CuAlO2 [P3m1] was studied in PBE, where its energy of formation equals -1.60 eV/atom.
Within PBEsol, InGeSbTe4 [I-4m2] is found to have an energy of formation of -0.06 eV/atom.
Within SevenNet-0 (machine-learned potential), LaHfFe4Si4 [C2/m] is found to have an energy of formation of -0.65 eV/atom.
KAlZr2O6 [Amm2] was studied in PBEsol, where its energy of formation equals -2.86 eV/atom.